DFT results

formula	space group	system	method	defect formation enthalpy ΔH$_{f}$ [eV]
Lu$_{3}$GaO$_{6}$	R$\bar{3}$, No. 148	neutral gallium vacancy defect (Vac$_{Ga}$) (site 2 of 2), relative to the pure elements, supercell of 40 atoms	GGA-PBEsol	9.10